Simulation summary

PBE+rVV10L predicts that AlAsBN (space group R3m) (-2% uniaxial strain along [0001]) has an energy relative to the unstrained cell of 5.409 meV/atom and a uniaxial stress, positive in tension of -6.853 GPa.

PET-MAD-S 1.6 (machine-learned potential) gives GaSb (-2% biaxial strain in the (001) plane) an energy relative to the unstrained cell of 5.559 meV/atom and a mean in-plane stress, positive in tension of -1.604 GPa.

EAM (force field) gives L10 AuCu (space group P4/mmm) (+1.5% biaxial strain in the (001) plane, other dimensions held) an energy relative to the unstrained cell of 5.733 meV/atom and a mean in-plane stress, positive in tension of 4.144 GPa.

Tersoff (force field) gives GaN (-2.25% biaxial strain in the (0001) plane, other dimensions held) an energy relative to the unstrained cell of 19.02 meV/atom and a mean in-plane stress, positive in tension of -12.49 GPa.